| Crystal | Space group | System | Theory | Remark | Result |
|---|---|---|---|---|---|
| Y3Al5O12 | #230 | in the Y3Fe5O12 lattice | r2SCAN meta-GGA | - | min. optical phonon freq. at Γ (imag. as negative) 83.29 cm-1 |
| WNi5PtCu5 | Cm | at 5 GPa | PET-MAD-S 1.6 (machine-learned potential) | - | cell volume per atom 11.4 A^3/atom |
| HfW3O8 | C222 | - | WC | - | density of states N(E) averaged over approximately EF ± 0.4 eV 0.297 states/eV per atom |
| V3AlN2 | #194 | - | DFT (PBEsol) | without LO-TO splitting | highest-frequency Γ mode without LO–TO splitting 627 cm-1 |
| Rb2PdH6 | #225 | (001)-plane biaxial strain: +1% | PBEsol0 | - | calculated direct gap Eg,dir 5.187 eV; strain energy per atom 0.280 meV atom⁻¹; half-trace of the in-plane stress tensor (compression negative) 0.271 GPa |
| Hf5CrN6 | #12 | - | DFT (PBEsol) | not the ground state | E_f -1.61 eV/atom |
| Cd3SnS3Se | #123 | - | r2SCAN meta-GGA | - | density of states N(E) averaged over approximately EF ± 0.2 eV 0.140 states/eV per atom |
| MgTe | #136 | -0.5% uniaxial deformation along [100] | r²SCAN+SOC | - | strain energy per atom -0.032 meV atom⁻¹; uniaxial stress (tension positive) -0.009 GPa |
| Fe2PtNiSi4 | #38 | - | OFR2 | - | density of states N(E) averaged over approximately EF ± 0.2 eV 0.465 states/eV per atom; spin polarisation near the Fermi level -49.52 %; largest single-site spin moment (m_max) 1.351 μB |
| LiY2RuO6 | #12 | under 20 GPa | HLE17 | - | magnetic moment per atom 0.30 Bohr magnetons per atom |
| Cr8Al | #139 | - | r2SCAN meta-GGA | - | density of states N(E) averaged over approximately EF ± 0.2 eV 0.686 states/eV per atom |
| K2TcF6 | P-3m1 | on the lattice of Ag2TcF6 | r2SCAN meta-GGA | doubtful: the average over energy may be far from the value at the Fermi level itself, and can even change the other way | density of states N(E) averaged over approximately EF ± 0.2 eV 1.653 states/eV per atom |